Computed values

Task: estimate the DFT-r2SCAN result for Y2In3Ga2 (space group Cmmm).
Answer: DOS at EF 0.50 per eV per atom

Task: estimate the DFT-r2SCAN result for In4CuCoSc2 (space group Amm2).
Answer: DOS at EF 0.45 per eV per atom

Q: What does DFT-r2SCAN give for Au3Ag3Cu2 (space group Immm)?
A: The DOS at EF is 0.27 per eV per atom.

Q: What does DFT-r2SCAN give for Co12Fe5Y2 (space group R-3m)?
A: The DOS at EF is 0.80 per eV per atom.

Q: What does DFT-r2SCAN give for Pd5Ni2La5 (space group C2/m)?
A: The DOS at EF is 0.68 per eV per atom.

Q: What does DFT-r2SCAN give for Zn3Ce (space group Pnma)?
A: The DOS at EF is 0.94 per eV per atom.

Task: estimate the DFT-r2SCAN result for In2Ag15La2 (space group R-3m).
Answer: DOS at EF 0.52 per eV per atom

Task: estimate the DFT-r2SCAN result for Au7Ca3Ge4 (space group C2/m).
Answer: DOS at EF 0.32 per eV per atom